DFT results

parallel bilayer of H-WTe2 on PtS2 in AbC BcB stacking, site order bottom to top, uppercase = anion, coherently strained layers by HSE06-D3(BJ) on r2SCAN+rVV10 geometries (remark: not checked against measurements) -> Δφ (electrostatic potential in vacuum, above minus below) 205.9 mV
a parallel bilayer of GaSe in AbbA BccB stacking, under a vertical pressure of 1 GPa, sites lettered from the bottom, anions in capitals by rev-vdW-DF2 (remark: not checked against measurements) -> Δφ (electrostatic potential in vacuum, above minus below) -33.7 mV, rigid-layer shear mode frequency 16.7 cm^-1, rigid-layer compressional mode frequency 31.2 cm^-1, difference in mean electrostatic potential at the atomic sites (upper layer minus lower) -34.6 mV
bilayer of GaSe-type Ga2SSe (S-Ga-Ga-Se from the bottom) on H-MoTe2 in AbA CaaC stacking, site order bottom to top, uppercase = anion, coherently strained layers by rev-vdW-DF2 (remark: not checked against measurements) -> Δφ (electrostatic potential in vacuum, above minus below) 288.8 mV, rigid-layer shear mode frequency 12.9 cm^-1, rigid-layer compressional mode frequency 24.8 cm^-1
HfSSe/HfS2 heterobilayer (top/bottom) in AbC/CaB stacking, upper layer Se-Hf-S bottom to top, site order bottom to top, uppercase = anion, coherently strained layers by HSE06-D3(BJ) on r2SCAN+rVV10 geometries (remark: not checked against measurements) -> Δφ (electrostatic potential in vacuum, above minus below) 28.7 mV